Computed values

## InGaZnO4 in the amorphous phase, O atom (neighbours Ga at 1.89 Å (which has 4 O), Ga at 2.08 Å (5 O), In at 2.27 Å (6 O), In at 2.31 Å (4 O); 2.75 Å from the defect) at an O vacancy holding one H (charge 0; as H on metal; the missing O was bonded to 1 In, 1 Ga and 1 Zn; nearest metals Ga at 1.8 Å, Zn at 2.1 Å, In at 2.5 Å, Zn at 2.7 Å and Zn at 3.2 Å)
r2SCAN meta-GGA results
remark: not checked against measurements; a learned potential made the glass; it may ionize in a larger cell; this form is never the stable one in HSE06
isotropic ¹⁷O hyperfine coupling: -81.0 MHz
principal ¹⁷O hyperfine value (smallest in size): -72.0 MHz
principal ¹⁷O hyperfine value (middle in size): -72.0 MHz
principal ¹⁷O hyperfine value (largest in size): -99.0 MHz